Calculated properties

strontium arsenide [#62] / r2SCAN+rVV10 / C44 25.8 GPa / C55 26.4 GPa / C66 25.7 GPa
BiYLaAs [#160] / r2SCAN+rVV10 / C11 113 GPa / C12 34.6 GPa / C13 48.4 GPa / C33 104 GPa / C44 54.9 GPa / C14 18.4 GPa
La2Ru2Zn2C [C2/m] / r²SCAN / C44 57.6 GPa / C55 28.3 GPa / C66 29.8 GPa / C15 13.7 GPa / C25 6.1 GPa / C35 -11.6 GPa
DyNiGe3 [Cmmm] / r²SCAN / C44 55.6 GPa / C55 60.9 GPa / C66 76.4 GPa
BiAu5Ag [#123] / r²SCAN / C11 117 GPa / C12 102 GPa / C13 96.9 GPa / C33 134 GPa / C44 21.5 GPa / C66 34.7 GPa
Tl2MnF5·H2O [Cmcm] / r2SCAN+U+rVV10 / C11 37.2 GPa / C12 27.4 GPa / C13 23.2 GPa / C22 43.3 GPa / C23 32.3 GPa / C33 93.9 GPa
Mn4Nb5P4 [#87] / r²SCAN / C16 -5.2 GPa
C13H16O [Cc] / r2SCAN+rVV10 / C11 17.5 GPa / C12 8.9 GPa / C13 9.2 GPa / C22 22.7 GPa / C23 8.9 GPa / C33 21.8 GPa
Ti3Mn2Si3 [Cmcm] / r²SCAN / C44 91.3 GPa / C55 113 GPa / C66 110 GPa
YMgPt2Al2 [P-3m1] / r²SCAN / C11 215 GPa / C12 104 GPa / C13 76.2 GPa / C33 116 GPa / C44 35.3 GPa / C14 3.7 GPa
SnMnS4 [#10] / r2SCAN+rVV10 / C44 8.9 GPa / C55 7.0 GPa / C66 51.6 GPa / C15 2.1 GPa / C25 -2.6 GPa / C35 0.3 GPa
Sr3Ca4Sn4 [Immm] / r²SCAN / C11 68.2 GPa / C12 26.1 GPa / C13 11.0 GPa / C22 40.5 GPa / C23 19.3 GPa / C33 71.3 GPa